Calculated properties

compound; space group; method; wavenumber of the lowest-lying optical phonon at the Brillouin zone centre (negative if imaginary) [cm-1]
NbNi2Zn3; P4/mmm; PBEsol; 119.4